Computed values

When Zn4TeSe3 (R3m, no. 160) is calculated with r²SCAN+rVV10, the computed E_gap is 1.01 eV.